Computed values

the reaction Si3H8* → SiH3SiH2* + SiH3* on Ni/Si-terminated NiSi(111) precovered with 1.9 acac per nm², 1.54 nm² cell, acac: acetylacetonate by harmonic transition-state theory on r2SCAN+rVV10//rev-vdW-DF2 (remark: the same calculation in rev-vdW-DF2 missed its lab check on clean surfaces' barriers; an adsorbed state may be short-lived; the surface itself rearranges; only an estimate, as no saddle converged) -> lg(k_fwd/s⁻¹) at 200 °C 5.7, lg(k_fwd/s⁻¹) at 300 °C 6.5, lg(k_fwd/s⁻¹) at 400 °C 7.1
copper (Fm-3m, #225), substitutional scandium by DFT (r2SCAN) -> QTAIM atomic charge q(Sc) 1.52 e, Sc magnetic moment 0 μ_B, d_min(Sc-Cu) 2.61 angstrom
reaction Si3H8* → SiH3SiH2* + SiH3* on Si-terminated NiSi2(111) precovered with 5.2 CH2CHCH2 per nm², 1.15 nm² cell by harmonic transition-state theory on r2SCAN+rVV10//rev-vdW-DF2 (remark: the same calculation in rev-vdW-DF2 missed its lab check on clean surfaces' barriers; the surface itself rearranges; the layer rearranges into a higher form than its reference, and a lower one may exist; the layer has a lower arrangement that the search missed; the search may have missed a lower arrangement of the layer; no saddle, and the path may rise further) -> log10 of the site-normalized backward rate constant in s⁻¹ at unit coverages, 300 °C -7.8
WS2, recoiling W atom, 2H polytype, bonded to 6 S, 150-atom cell at 0 K, at r2SCAN+rVV10's lattice, kicked along [-1 0.52 0.48 0.11], 36° from pointing at a bonded neighbour, on a line that passes 0.9 Å from the W atom 3.0 Å ahead by r2SCAN molecular dynamics (remark: not checked against measurements; from the kinematics of one head-on collision with a free atom) -> minimum hydrogen ion kinetic energy to reach the recoil threshold for any stable defect 1580 eV, minimum helium ion kinetic energy to reach the recoil threshold for any stable defect 410 eV, minimum boron ion kinetic energy to reach the recoil threshold for any stable defect 163 eV, minimum fluorine ion kinetic energy to reach the recoil threshold for any stable defect 101 eV, minimum argon ion kinetic energy to reach the recoil threshold for any stable defect 58.3 eV, minimum arsenic ion kinetic energy to reach the recoil threshold for any stable defect 41.6 eV
Mg3CdTe4 (magnesium cadmium telluride) (P-43m, #215), substitutional tantalum impurity at the magnesium site, an ordered alloy by r2SCAN+rVV10 -> Bader charge of the Ta atom in charge state +3 1.56 e, Bader charge of the Ta atom in charge state +2 1.44 e, Bader charge of the Ta atom in charge state +1 1.27 e, Bader charge of the Ta atom in charge state 0 1.03 e, Bader charge of the Ta atom in charge state -1 1.12 e
magnesium oxide, magnesium monovacancy next to a substitutional gallium impurity at the magnesium site, in its lowest form at each charge by hybrid DFT (HSE06) (remark: the supercell may bias an open shell's anisotropy; not checked against measurements) -> min. slope of formation energy vs. (001) biaxial tensile strain across orientational variants of the defect, q = +1, EF = VBM -38 meV/%, (dE_f/dε_∥)_max over orientations, (001) biaxial strain, tension positive, q = +1, EF = E_VBM 0 meV/%, dE_f/dε for uniaxial stress ∥ [110] (ε > 0 in tension, q = +1, EF = E_VBM, min. over orientations) -24 meV/%, strain coefficient of the formation energy (tension positive) for uniaxial loading along [110] with free lateral relaxation, most positive over orientations, charge +1, Fermi level at EV 0 meV/%
Q³ α-cristobalite SiO2(101) surface (4.9 SiOH nm⁻²), band of the Ge-O stretch of OH bonded to Ge (one mode per cell) at the reacting site before the step Ge-O-H* + Hf(NMe2)4 → Ge-O-Hf(NMe2)3* + HNMe2 (earlier: GeCl4 binds at O-H and loses Cl as HCl, then H2O replaces the grafted group's Cl with OH, releasing HCl (three times)), 1.6 nm² cell by DFT-PBEsol (remark: not checked against measurements) -> per-cell infrared absorption intensity for light polarized normal to the surface 0.2 km/mol
4H-silicon carbide, substitutional vanadium impurity at the silicon site next to a silicon-on-carbon antisite defect, 4H polytype, charge +2, spin 1/2, on the hexagonal site of C and the hexagonal site of Si, about Cs symmetry, nucleus: Si with 3 C at 1.77 to 1.92 Å and 1 V at 2.17 Å, 2.17 Å from the atom with the most spin, mean of 3 alike by DD-PBE0 on HSE06 geometries (remark: the isotropic part lacks core polarization) -> ²⁹Si Fermi contact term 34.9 MHz, axial spin-dipolar term b of the ²⁹Si A-tensor (A∥ = a_iso + 2b) 3.37 MHz
antiferrodistortive strontium titanate, substitutional manganese impurity at the titanium site, net spin 3 μB at charge 0 and 4 μB at charge -1 by hybrid DFT (HSE06) (remark: depends on the cell's size; may include a distortion of the host itself; such energies were too low in their lab check) -> vertical defect-to-conduction-band transition energy, initial charge -1 2.54 eV, vertical PL energy, valence band hole captured by the defect at q = -1 0.81 eV
clean β-Si3N4(0001) surface, F atom (bonded to Si of the surface; one of 3 alike) of reacted NF3 (split into N (on N) and 3 × F (on Si)), coverage 0.67 per nm² by r2SCAN on r2SCAN+rVV10 geometries (remark: the surface is metastable, as it has a lower form; other products may be lower) -> Q_Bader of F (ground state) -0.84 e, final-state partial charge on F from Bader analysis, including the charge of the core hole -0.02 e, number of electrons gained by the adsorbate on core-hole formation from Bader analysis, which overestimates the charge transfer 0.19, spread of the F 1s initial-state shifts across like atoms (highest minus lowest) 0.24 eV
aluminum arsenide (F-43m, #216), substitutional Mg on the Al site at the Al-core 30° Shockley partial, Burgers vector 1/6⟨112⟩, line along ⟨110⟩, glide plane (111), core structure: glide set, with its core atoms paired along the line, one defect per 16.1 Å of line by HSE06 on r2SCAN geometries (remark: not checked against measurements) -> stable q (core site, EF − EV = Eg/2) 1 e, most stable charge state in the bulk with the Fermi level at mid-gap -1 e
single quintuple layer of Ga2SeTe2 in the α-In2Se3 type with Se-Ga-Te-Ga-Te atomic sheets from the bottom, the polar form is the one with its fourfold metal below, in a form with sixfold metals and the middle anion centred (AbCaB), on its own relaxed lattice by r2SCAN+rVV10 (remark: not checked against measurements; rough, as the gap is nearly or fully closed; the gap closes away from the polar form, so it's sensitive to the k-mesh; the polar form is unstable) -> energy relative to the polar form 227.18 meV per 5-atom cell
amorphous HfO2/amorphous SiO2 stack sandwiched between TiN(001) electrodes with 1.7 additional oxygen atoms/nm², Ti atom (bonded to 5 N at 2.05 to 2.25 Å and 1 Si at 2.87 Å; 1.9 Å from the defect's centre; in the electrode's outer plane against the amorphous SiO2) at an O vacancy (2.0 Å into the amorphous SiO2 from the electrode's outer plane) in a stack by r2SCAN ΔSCF (remark: atoms' shifts narrowly missed their lab check; one small model of the interface; the stack has a lower, rebuilt form) -> EB(Ti 2p, with defect) − EB(Ti 2p, same atom without defect) -0.57 eV
amorphous Ga-Zn-O with Ga:Zn = 5:1, O atom (neighbours Ga at 1.81 Å (which has 4 O), Ga at 1.85 Å (4 O), Zn at 1.99 Å (4 O)), defect-free, quenched sample 2, 1 eV broadening, energy scale calibrated to ZnO's measured peak by r2SCAN with half a core hole (remark: such values missed their lab check; a learned potential made the glass) -> O K-edge XANES onset energy at σ = 0.25 Mb 532.70 eV, center of mass of the O K-edge XAS spectrum between 528 and 548 eV 539.28 eV, X-ray absorption peak energy Ep (O K edge, 1st of 4 peaks) 534.7 eV, position of the 2nd of 4 oxygen K-edge absorption peaks 537.0 eV, oxygen K-edge NEXAFS peak position (3rd peak out of 4) 539.2 eV, X-ray absorption peak energy Ep (O K edge, 4th of 4 peaks) 542.6 eV
first transition state in the aqueous cleavage of the Si-Si bond of SiH(SiH3)(OH)-SiH3 (a cluster model of silicon) by HF with H3O⁺, 3 further explicit waters, etchant at 1 mol/L, its parts already together, associative path; at this point: Si-F forms and H transfer by B3LYP-D4/C-PCM -> Si–Si distance to the leaving group 2.420 angstrom, modulus of the imaginary frequency ωi 145 cm⁻¹, length of the partially formed Si-F bond 2.008 angstrom, angle between the incoming and leaving groups at the reaction center 177 deg
glassy TiO2, one N2 molecule, at one cell's lowest site, centred 1.77 Å from the nearest atom of the undisturbed glass, closest contact N to O 2.40 Å by r2SCAN+rVV10 (remark: not checked against measurements; a learned potential made the glass; bonds of the glass change) -> incorporation energy relative to the isolated gas species (negative if bound) 0.77 eV, zero-point energy (ZPE) contribution to the energy of solution 0.06 eV
HfZrO4 (Pc), Ga on Hf's site next to La on Zr's site, polar orthorhombic phase, Hf and Zr in alternate (001) planes, charge -1, spin 1/2, about C1 symmetry, nucleus: O with 1 Ga at 1.93 Å, 1 Zr at 2.10 Å, 1 O at 2.13 Å and 1 La at 2.43 Å, 2.13 Å from the atom with the most spin by DD-PBE0 on HSE06 geometries (remark: this charge is never the stable one) -> ¹⁷O hyperfine coupling (Axx + Ayy + Azz)/3 -54.8 MHz, ¹⁷O dipolar hyperfine coupling T (A∥ = a_iso + 2T) -71.2 MHz, net unpaired spin inside the atomic Voronoi polyhedron 0.440 electrons
oxidative attack of H2O2 on the Al–Sb bond of the Al(OH)2(H2O)–SbH2 cluster model of AlSb in water, 3 further explicit waters, etchant at 1 mol/L, multistep oxidation by ωB97M-V/SMD//B3LYP-D4 (remark: this method missed its lab check; includes the metal's uptake of water; the metal may hold too few waters) -> relative free energy of the second transition structure (H transfer) at 25 °C, with the sum of the isolated reactants set to zero 24.4 kJ mol⁻¹, TS3 ΔG relative to infinitely separated reactants, Sb-O bond formation, Al-Sb bond cleavage, O-O bond cleavage and H transfer, 25 °C 35.6 kJ mol⁻¹
gaseous Ta(OEt)4, name: tetraethoxotantalum by binary-encounter-Bethe (BEB) theory on G0W0 levels//ωB97X-D3(BJ) (remark: not checked against measurements) -> total cross section for ionization by electron impact at 50 eV 34.2 Å², total cross section for ionization by electron impact at 70 eV 36.6 Å², total cross section for ionization by electron impact at 100 eV 36.0 Å², total cross section for ionization by electron impact at 200 eV 29.0 Å², total cross section for ionization by electron impact at 500 eV 17.3 Å², total cross section for ionization by electron impact at 1000 eV 10.5 Å²
tantalum hemicarbide (P-3m1, #164), substitutional beryllium impurity at the carbon site by PBEsol on r2SCAN geometries (remark: not checked against measurements) -> solution energy of Be relative to bulk Be and diamond 3.54 eV
amorphous InGaZnO_x (In/Ga/Zn molar ratio 1/4/1), Ga atom (neighbours O at 1.82, 1.83, 1.85 and 1.88 Å; nearest metal Zn at 2.76 Å; 3.68 Å from the defect) at interstitial H (charge +1; as a hydroxyl; nearest metals Ga at 2.4 Å, Ga at 2.4 Å, Zn at 2.4 Å, Ga at 2.8 Å and Zn at 3.1 Å) by DFT (r2SCAN) (remark: not checked against measurements; a learned potential made the glass; without the cell's charged background, about 0.2 eV higher per unit of positive charge; with the core hole its sign may differ) -> initial-state Ga 1s core-level binding energy shift relative to the Ga average in the defect-free film 0.22 eV, initial-state ΔBE(Ga 1s) vs. the same atom without the defect 0.32 eV
amorphous InGaZnO_x (In/Ga/Zn molar ratio 10/1/1), O atom (bonded to 4 In at 2.08 to 2.22 Å), defect-free, quenched sample 5 by LAK on r2SCAN geometries (remark: such values missed their lab check; a learned potential made the glass) -> ¹⁷O C_Q -1.60 MHz
hexagonal La2O3 (P-3m1), Co on La's site, charge 0, spin 2, about Cs symmetry, nucleus: Co with 4 O at 1.83 to 1.95 Å, part of the defect and with the most spin by DD-PBE0 on HSE06 geometries -> net unpaired spin inside the atomic Voronoi polyhedron 3.091 electrons
aqueous-phase Sn–O bond scission by HF + H3O⁺ in the SnO2 model cluster SnF3-OSn(OH)3, 3 further explicit waters, etchant at 1 mol/L, its parts already together, a path on which the metal first binds the new group by ωB97M-V/SMD//B3LYP-D4 (remark: this method missed its lab check; a structure keeps a stray imaginary mode; includes the metal's uptake of water; the metal may hold too few waters; forms with a further bridge, which can be much lower, were left out) -> electronic energy of the product complex relative to the isolated reactants -272.9 kJ mol⁻¹
disilicon dinitride oxide (Cmc2_1, #36), nitrogen monovacancy next to a substitutional carbon impurity at the nitrogen site, in its lowest form at each charge by hybrid DFT (HSE06) (remark: the pair may not be bound; not checked against measurements) -> formation energy change ΔE_form at the VBM for defect charge -2 and a -1.5% hydrostatic change in cell volume 112 meV, formation energy change ΔE_form at the VBM for defect charge -2 and a +1.5% hydrostatic change in cell volume -100 meV, E_form(ε_biax = -2%) − E_form(ε_biax = 0), (001) plane, q = -2, EF = EV -90 meV, E_form(ε_biax = +2%) − E_form(ε_biax = 0), (001) plane, q = -2, EF = EV 130 meV, change in defect formation energy at -1% strain under uniaxial stress along [100], charge state -2, Fermi level at the VBM 38 meV, change in defect formation energy at +1% strain under uniaxial stress along [100], charge state -2, Fermi level at the VBM -56 meV
titanium monosilicide (Pnma, #62), vacancy-assisted bismuth migration, on Si's site, paired with a vacancy of Si, axes b < c < a by PBEsol on r2SCAN geometries (remark: the same calculation in r2SCAN missed its lab check; an upper bound) -> Q at fixed vacancy concentration 2.54 eV
gas-phase ligand exchange Hf(N(CH3)2)3Cp + Al(CH3)3 → Hf(N(CH3)2)2(CH3)Cp + Al(N(CH3)2)(CH3)2 by ωB97M-V//ωB97X-D3(BJ) (remark: not checked against measurements) -> enthalpy of reaction at 298 K -0.8 kJ mol⁻¹, Gibbs free energy change for the reaction at 100 °C and 1 bar -0.6 kJ mol⁻¹, Gibbs free energy change for the reaction at 200 °C and 1 bar -1.4 kJ mol⁻¹, Gibbs free energy change for the reaction at 300 °C and 1 bar -2.3 kJ mol⁻¹, Gibbs free energy change for the reaction at 400 °C and 1 bar -3.4 kJ mol⁻¹
rutile germanium dioxide (P4_2/mnm, #136), substitutional gold impurity at the germanium site, net spin 1 μB at charge 0 and 2 μB at charge -1 by HISS (remark: such values missed their lab check) -> classical (Franck-Condon) emission energy for radiative electron capture at charge 0 0.55 eV, vertical defect-to-conduction-band transition energy, initial charge -1 3.14 eV, vertical PL energy, valence band hole captured by the defect at q = -1 1.89 eV, vertical optical ionization energy, hole to the valence band, initial charge state 0 4.49 eV
6-layer stack of BN in Ab Bc Ab Ca Bc Ca stacking, sites lettered from the bottom, anions in capitals by rev-vdW-DF2 with spin-orbit coupling (remark: not checked against measurements) -> fraction of the CBM state localized on layer 5 from the bottom 3 %, fraction of the CBM state localized on layer 6 from the bottom 0.00 %
surface-bound Al(C2H5)F2 on aluminum-terminated Ni2Al3(10-11) by r2SCAN+rVV10//rev-vdW-DF2 (remark: the same calculation in rev-vdW-DF2 missed its lab check on binding energies) -> harmonic ΔG_ads at 200 °C, 10 Pa -1.25 eV, harmonic ΔG_ads at 300 °C, 10 Pa -0.97 eV, harmonic ΔG_ads at 400 °C, 10 Pa -0.70 eV
bare GaN(10-10), ordered monolayer of the thiol C2H6S (R-SH → RS* + H*, R = ethyl, H* on a surface anion), 3.04 molecules per nm², 1 per cell by optB88-vdW on rev-vdW-DF2 geometries (remark: this kind of calculation missed its lab check; such changes were mostly too negative) -> surface-dipole contribution to the work function change on coating (vacuum-level step, no band bending) -0.32 eV
InP(110) (clean surface), surface P atom (bonded to 3 In, and to W of the adsorbate; 0.3 Å below the adsorbate-free surface's top heavy atom) beside the adsorbed product of the step WF6 → WF5* + F*, coverage 0.68 per nm² by r2SCAN ΔSCF on r2SCAN+rVV10 geometries (remark: its lab check passed, but had no case like this; the product may have lower forms; less sure, as electrons probably drifted into a level that the hole pulls down) -> P 2p3/2 binding energy (referenced to the vacuum level of the adsorbate-free surface, calibrated to one measured line) 133.68 eV, EB(P 2p3/2) − EB(substrate P 2p3/2) 0.36 eV, final-state component of the P 2p3/2 CLS (referenced to the substrate line) 0.22 eV